DFT results

| formula | symmetry | system | functional | result |
|---|---|---|---|---|
| Y4MgS7 | Cm | - | r2SCAN+rVV10 | compression modulus 79 GPa |
| tetragonal ZrNi$_{4}$As$_{2}$ | No. 136 | (211)-oriented surface | r²SCAN | surface energy σ 1.52 J/m^2 |
| cubic Ca$_{3}$LaAu$_{4}$ | No. 229 | - | r²SCAN | mass per unit volume 8.97 g/cc; energy relative to competing phases 36 meV/atom; cohesive energy per atom 3.81 eV per atom; N(E$_{F}$) 0.67 per eV per atom |
| Th2IrAu | R-3m | - | r²SCAN | calculated energy gap 0.00 eV |